r2SCAN predicts that orthorhombic SrAuSnF7 in Pmmm has a mean atomic volume of 20.2 Å3/atom.
r2SCAN gives Cs3CdO2(NO3) in P-1 a magnetization M of 0.00 μ_B/atom.
G0W0 from HSE06 with spin-orbit coupling predicts that Tl2Bi2Te in R-3m (start: HSE06) has an energy margin of the class assignment at the G0W0 level of 0.18 eV, a signed inversion gap at the G0W0 level (negative when bands are inverted) of -1.70 eV and a persistent inversion energy in the single-shot GW approximation of -0.18 eV.
r2SCAN gives triclinic CaHg2O3 in P-1 a mean atomic volume of 17.0 Å3/atom.
r2SCAN+U predicts that rhombohedral LuCu3CrTc3O12 in R-3 has a max. atomic moment of 2.35 μB, a magnetisation μ_0M of 0.17 T and a min(E_non-FM) − E_FM of -166 meV per magnetic atom.
r2SCAN gives orthorhombic Li2C2 (lithium carbide) in Immm a ΔE_f of -0.08 eV atom⁻¹. In experiments on it, the formation enthalpy is -59.5 kJ/mol, or -0.154 eV/atom (orthorhombic, 298.15 K).
r2SCAN+rVV10 gives tetragonal SiSe (silicon monoselenide) in P42/ncm a theoretical E_gap of 2.01 eV.
r2SCAN predicts that monoclinic BeB2C4 in Cm has a magnetization M of 0.00 μ_B/atom.
PBEsol gives NbCo3P2 in Pmmn a theoretical density of 7.98 g cm⁻³ and a density of states at the Fermi energy of 0.66 per eV per atom.
r2SCAN gives monoclinic Mo3N4 in C2/m a ΔE_f of -0.55 eV atom⁻¹.
r2SCAN+U gives copper metaborate CuB2O4 a stabilization energy of the best altermagnetic state over the best non-altermagnetic state of -0.1 meV per magnetic atom.
r2SCAN+rVV10 gives trigonal CuBiSb2 in P-3 a mean atomic volume of 27.1 Å3/atom.
r2SCAN predicts that orthorhombic Cs3SI in Cmcm has a mean atomic volume of 52.5 Å3/atom.
r2SCAN+rVV10 predicts that HfS2 in P63mc has a theoretical density of 5.93 g cm⁻³ and a cohesion energy of 6.08 eV atom⁻¹. In the lab, HfS2 (P-3m1) shows a density of 6.03 g/cm³.
r2SCAN+U predicts that Ca2CrTiO6 in P21/c has a theoretical density of 4.23 g cm⁻³ and an E_compound − E_competing phases of 25 meV/atom.
r2SCAN gives spinel tricobalt tetrasulfide a theoretical density of 4.80 g cm⁻³, an E_compound − E_competing phases of -43 meV/atom and a cohesion energy of 4.23 eV atom⁻¹. As measured, it has a density of 4.8 g/cm³ (linnaeite).
r2SCAN+U gives orthorhombic Sr3Ca5Mn8O24 in Pmc21 a theoretical density of 5.06 g cm⁻³ and an E_compound − E_competing phases of 29 meV/atom.
r2SCAN+U gives NaMoO2 in R-3m a m_net per magnetic atom (spins free to rotate) of 0.00 μB.
HSE06 predicts that tetragonal Au4O5Te in I-4m2 has a theoretical E_gap of 0.00 eV.
r2SCAN+rVV10 gives orthorhombic TiMn3RuP4 in Pnma a magnetization M of 0.00 μ_B/atom.
r2SCAN+U predicts that Ni2MnTiO6 in R3 has a max. atomic moment of 2.56 μB, a magnetisation μ_0M of 0.12 T and a min(E_non-FM) − E_FM of -35 meV per magnetic atom.
r2SCAN gives orthorhombic W2Fe6C in Cmmm a ΔE_f of 0.08 eV atom⁻¹.
HSE06 predicts that monoclinic Al2WO5 in P21/c has a ΔE_f of -2.63 eV atom⁻¹.
r2SCAN+U+rVV10 predicts that monoclinic FeScSb2O6 in Pc has a magnetization M of 0.00 μ_B/atom.